Calculated properties

[DFT-r2SCAN] spinel CdIn2O4 (Fd-3m) (remark: without LO-TO splitting): maximum zone-center phonon frequency (no LO-TO splitting) = 602 1/cm
[DFT-HSE06] Ba3Mg2Cu2As4 (P-3m1, trigonal): frequency of the lowest Γ-point optical mode (negative values denote imaginary frequencies) = 47.13 1/cm